SrZn2(AsO4)2 (P21/c), Li on Sr's site, in the growth that favours it most
functional: r²SCAN with HSE06 band edges
E_form at the VBM (q = +1): 2.12 eV
E_form at the VBM (q = 0): 2.49 eV
E_form at the VBM (q = -1): 4.04 eV

Sc2Rh5ZnB2 (P4/mbm), (110) surface, ending in 2 Zn over ScRh2
functional: DFT-r2SCAN
work function Φ: 3.95 eV

Zr0.741Te0.259Se2 (P-3m1), chemically disordered alloy
functional: r²SCAN+rVV10
average first-neighbour Zr–Se interatomic distance: 2.70 Å
average first-neighbour Te–Se interatomic distance: 2.77 Å

half-Heusler VRuSb(110), terminated by VRuSb over VRuSb, from the bulk band edges
functional: DFT-HSE06
conduction band minimum below the vacuum level: 3.53 eV

rutile MnF2(101), terminated by F over Mn, from the bulk band edges
functional: r²SCAN+U
conduction band minimum below the vacuum level: 2.74 eV

Ba7Al10(01-12) (R-3m), terminated by Ba over Al
functional: DFT-r2SCAN
work function Φ: 2.43 eV

KSnPS4 (P21/c)
functional: r²SCAN with HSE06 band edges
n-type Fermi-level limit below the conduction band edge: 1.27 eV

w-AlN, complex of the hydrogen interstitial and an oxygen-on-nitrogen substitution
functional: DFT-r2SCAN
metastable (+/2+) double donor level above the valence band: 2.65 eV
metastable (0/+) donor level above the valence band: 0.97 eV

Zn3TeS2 (Cc), antisite sulfur on the zinc sublattice, 4a site (0.04, 0.4, 0.03), most favorable growth conditions for the defect
functional: r²SCAN with HSE06 band edges
defect formation energy E^f for a mid-gap Fermi level: 3.15 eV

Dy4MgRh(110) (F-43m), terminated by Mg over Rh, 5 Dy and Dy6Mg2Rh2
functional: DFT-r2SCAN
surface formation energy: 1.18 J/m2

HoPd2Sn (Fm-3m), (111) surface, ending in half a plane of Sn over Pd
functional: DFT-r2SCAN
work function Φ: 4.52 eV

orthorhombic Y2TiO5, antisite titanium on the yttrium sublattice, crystallographic site 4c, frac. coords. [0.14, 0.25, 0.56]
functional: r²SCAN with HSE06 band edges
number of unpaired electrons (q = +2): 1
number of unpaired electrons (q = +1): 0.00
number of unpaired electrons (q = 0): 1
number of unpaired electrons (q = -1): 0.00

MnCo5Al4 (P4/mmm), (110) surface, ending in MnCo5Al4 over MnCo5Al4
functional: DFT-r2SCAN
directionally averaged tensile surface stress: 1.4 N/m

MgNb2O6 (Pbcn), hydrogen interstitial
functional: DFT-HSE06
emission FWHM at 300 K for hole capture in charge state 0: 0.73 eV

Ag2CdSiTe4 (I-42m), Cd vacancy
functional: r²SCAN+rVV10 with HSE06 band edges
remark: further charges may be stable
(2−/−) double acceptor level above the valence band: 0.22 eV
(2−/−) double acceptor level below the conduction band: 0.89 eV

Sn2Se3S (Pmn21)
functional: DFT-HSE06
theoretical E_g (1L): 1.53 eV

Cs3NpO4(OH)2·3H2O(111) (C2/c), terminated by H (out of OH) over O (out of OH), H (out of OH), CsH, H, O (out of OH) and OH, from the bulk band edges
functional: DFT-r2SCAN
ionization potential: 4.92 eV

La2MgRuO6 (R-3), (0001) surface, ending in Mg over LaO3 and, on the other side, ending in LaO3 over Ru
functional: DFT-r2SCAN
surface energy averaged over both terminations: 1.55 J/m2
half the trace of the mean surface stress tensor (tensile positive): 0.7 N/m

Sr2Al6O11(010) (Pnnm), terminated by 2 Al over O, from the bulk band edges
functional: DFT-HSE06
ionization potential: 7.42 eV

zincblende GaAs (F-43m), complex of an oxygen-on-arsenic substitution and a boron-on-gallium substitution
functional: DFT-r2SCAN
(−/+) transition level above the valence band: 0.46 eV

monoclinic ZrO2 (P21/c), O vacancy, site 4e at 0.43 0.17 0.66
functional: r²SCAN with HSE06 band edges
remark: further charges may be stable
number of unpaired electrons (q = +2): 0.00
number of unpaired electrons (q = +1): 1
number of unpaired electrons (q = 0): 0.00

Ag3NbSe2S2 (Cmm2), tungsten-on-niobium substitution, growth conditions most conducive to defect formation
functional: r²SCAN+rVV10 with HSE06 band edges
E_form at the VBM (q = +1): 0.79 eV
E_form at the VBM (q = 0): 1.88 eV
E_form at the VBM (q = -1): 3.90 eV

SrYAgSe3(011) (Cmcm), terminated by Ag over Se, from the bulk band edges
functional: DFT-HSE06
ionization potential: 5.78 eV

ScAl2F9 (P-3m1), (01-11) surface, ending in half a plane of F over F and ScAl2F6
functional: DFT-r2SCAN
change in distance of the outermost F atoms from the slab midplane on relaxation: -0.14 Å

sinoite (Si2ON2), neutral oxygen vacancy, O-rich growth conditions
functional: DFT-r2SCAN
formation enthalpy: 5.94 eV

BiSbTe3 (P2/m), bismuth vacancy, growth conditions most conducive to defect formation
functional: r²SCAN+rVV10 with HSE06 band edges
remark: further charges may be stable
E_form at the VBM (q = +1): 0.95 eV
E_form at the VBM (q = -3): 1.24 eV

GeSe1.938O0.062 (I-42d), chemically disordered alloy
functional: r²SCAN+rVV10
V/N: 26.7 A^3/atom

HfO2, migration of the helium interstitial, monoclinic, charge state 0
functional: CCSD(T) embedded in RPA+
remark: this method missed its lab check
hopping barrier within the (1 0 0) plane: 1.81 eV

Nb2O2(SO4)3 (Pna2_1), molybdenum-on-niobium substitution, Wyckoff site 4a, x = 0.06, y = 0.12, z = 0
functional: DFT-HSE06
(0/+) donor level above the valence band: 1.88 eV
(0/+) donor level below the conduction band: 2.87 eV
(−/0) acceptor level above the valence band: 4.42 eV
(−/0) acceptor level below the conduction band: 0.33 eV

EuCr2As2 (I4/mmm), (101) surface, ending in As over Cr
functional: DFT-r2SCAN
surface formation energy: 1.03 J/m2

PtS2 (R-3m), selenium-on-sulfur substitution, growth conditions most conducive to defect formation
functional: r²SCAN+rVV10 with HSE06 band edges
E_form at the VBM (q = +1): 0.19 eV
E_form at the VBM (q = 0): 0.07 eV

K2PdBr4(110) (P4/mmm), terminated by half a plane of K over Br, from the bulk band edges
functional: r²SCAN+rVV10
conduction band minimum below the vacuum level: 3.53 eV